NiAuIn3 [P2/m] by DFT (r2SCAN) → mean distance between the nickel site and the 11 closest atoms 2.866 Å